## La5Si2Te (space group Fmmm), neutral antisite silicon on the tellurium sublattice, periodic cell with 32 atoms
PBEsol+D3(BJ) results
density of states N(E) averaged over approximately E_F ± 0.4 eV: 1.118 states/eV per atom